First-principles data

Q: What does r2SCAN-D4//ωB97X-D3(BJ) give for dissociative electron capture by gaseous GaFBr to give GaBr⁻ and atomic fluorine (remark: not checked against measurements)?
A: The thermochemical reaction threshold ΔE(0 K) is 2.90 eV.

Q: What does B2GP-PLYP-D3(BJ)//ωB97X-D3(BJ) give for the gas-phase dissociative electron attachment e⁻ + Rh(CO)2 → Rh(CO)⁻ + CO (remark: not checked against measurements)?
A: The thermochemical reaction threshold ΔE(0 K) is 0.02 eV.

Q: What does PBE0-D3(BJ)//ωB97X-D3(BJ) give for the gas-phase dissociative ionization e⁻ + P(OH)2 → P(OH) + OH⁺ + 2 e⁻ (remark: not checked against measurements)?
A: The thermochemical reaction threshold ΔE(0 K) is 16.94 eV.

Q: What does r2SCAN-D4//ωB97X-D3(BJ) give for the capture of a free electron by vapor-phase SnCl(NH₂)₃ with dissociation to SnCl(NH₂)₂⁻ + NH₂ (remark: not checked against measurements)?
A: The thermochemical reaction threshold ΔE(0 K) is 0.18 eV.

Task: estimate the CCSD(T)//ωB97X-D3(BJ) result for electron ionization of gaseous ZrH₃(SH) with neutral loss of ZrH₃ to leave SH⁺ and 2 free electrons (remark: not checked against measurements).
Answer: thermochemical reaction threshold ΔE(0 K) 14.40 eV

Q: What does r2SCAN-D4//ωB97X-D3(BJ) give for neutral loss of NCO on electron ionization of gaseous ScCl₂(NCO) (products: ScCl₂⁺ + NCO + 2 e⁻) (remark: not checked against measurements)?
A: The thermochemical reaction threshold ΔE(0 K) is 12.17 eV.

Q: What does ωB97M-V//ωB97X-D3(BJ) give for the gas-phase ion-pair formation e⁻ + HfMe(OMe) → HfMe⁺ + OCH3⁻ + e⁻ (remark: not checked against measurements; spin-contaminated)?
A: The thermochemical reaction threshold ΔE(0 K) is 10.02 eV.

Q: What does PBE0-D3(BJ)//ωB97X-D3(BJ) give for the gas-phase dissociative electron attachment e⁻ + CuCp(PF3) → CuCp⁻ + PF3 (remark: not checked against measurements; a structure keeps a stray imaginary mode)?
A: The thermochemical reaction threshold ΔE(0 K) is 1.07 eV.